First-principles data

When free carriers (electrons) in orthorhombic BaAu2GeTe4 [I222] is calculated with HSE06 + spin-orbit coupling, the Seebeck coefficient at 600 K and a carrier concentration of 1e+18 cm⁻³ is 4 uV/K, the Seebeck coefficient at 600 K and a carrier concentration of 1e+19 cm⁻³ is -101 uV/K and the Seebeck coefficient at 600 K and a carrier concentration of 1e+20 cm⁻³ is -85 uV/K.